Calculated properties

When Ca2AgPCl2 (space group P63/mmc) is calculated with DFT-HSE06, the computed least direct gap is 1.70 eV. We ran DFT-HSE06 on CdGa<sub>2</sub>I<sub>2</sub>Br<sub>6</sub> (space group P-3) and found that its computed least direct gap is 2.14 eV. When ordered Mg<sub>0.5</sub>Hg<sub>0.5</sub>Br<sub>2</sub> (space group R-3m) is calculated with optB86b-vdW, the density is 5.32 g/cm³. We ran r2SCAN, of the electrons alone, at long wavelengths on Rb<sub>2</sub>Hf<sub>2</sub>O<sub>5</sub> (space group C2/m) and found that its refractive index is 1.727 and its birefringence is 0.026.